r2SCAN+rVV10 on rev-vdW-DF2 geometries predicts that an ordered monolayer of the sulfonic acid C8H18O3S (R-SO3H → RSO3* + ½ H2, R = octyl) on adsorbate-free Ni(111) surface (4.81 molecules per nm², 1 per cell) (remark: not checked against measurements; uncertain by about 0.2 μB) has a change in the ferromagnetic slab's spin moment on coating of 0.1 μB per molecule.